orthorhombic LiRhAl2 in Cmcm
functional: r²SCAN
ρ_calc: 5.03 g/cm3
decomposition energy ΔEd (compound minus competing phases): 49 meV atom⁻¹
cohesive energy: 4.24 eV per atom
density of states at the Fermi level: 0.28 per eV per atom

Sr3C14O3 in P-1
functional: r2SCAN+rVV10
magnetic moment: 0.00 Bohr magnetons per atom

orthorhombic CaLaCoCuGe2N2 in Pmm2
functional: r²SCAN
remark: the magnetic order is undecided
largest site-resolved magnetic moment: 0.92 μB
magnetic polarization J: 0.00 T
Fermi-level spin polarization magnitude: 0.00 %
ferromagnetic stabilization energy relative to the lowest competing magnetic order: -2 meV per magnetic atom

orthorhombic InOCl in Pmmn
functional: r2SCAN+rVV10
calculated electronic band gap: 3.08 eV

trigonal SrCa2P2 in P-3m1
functional: LAK
cell volume per atom: 28.9 Å^3/atom

MoPt5Si in P4/mmm, (111) surface
functional: r²SCAN
work function Φ: 5.10 eV

(10-11)-oriented rhombohedral Si5O(PO4)6 surface in R-3
functional: r2SCAN+rVV10
E_surf: 1.45 J/m²

tetragonal Y2Hf3Te2 in I4/mmm, compare: mixture
functional: PBEsol against the same mixture relaxed again
ΔE vs. competing-phase mixture (PBEsol): 49 meV atom⁻¹

monoclinic Sc2CoSi2 in C2/m
functional: r²SCAN
cell volume per atom: 16.1 Å^3/atom

delafossite CuGaO2 in R-3m
functional: the study of doping limits (r2SCAN+rVV10, against HSE06's band edges)
p-type doping limit above the VBM: -0.72 eV
n-type doping limit below the CBM: 0.72 eV

rhombohedral AgAu3Sc4O8 in R-3m
functional: GGA-PBEsol
ε_static (point-charge screening): 14.6

Sm3Ru2Ge4 in C2/m
functional: r²SCAN
remark: 4f moments left out
magnetic moment: 0.00 Bohr magnetons per atom

monoclinic Sc6Hf(CN2)2N6 in C2/m
functional: r²SCAN
ρ_calc: 4.28 g/cm3
decomposition energy ΔEd (compound minus competing phases): 69 meV atom⁻¹
cohesive energy: 6.50 eV per atom

NiAs-type PtBi
functional: r2SCAN+rVV10
ρ_calc: 14.79 g/cm3
decomposition energy ΔEd (compound minus competing phases): -55 meV atom⁻¹
cohesive energy: 4.60 eV per atom
density of states at the Fermi level: 0.44 per eV per atom

triclinic Zn3(BO3)2 in P-1
functional: evGW0
calculated electronic band gap: 6.29 eV

hexagonal MgNi4O5 in P63/mmc
functional: r2SCAN+U
calculated electronic band gap: 3.60 eV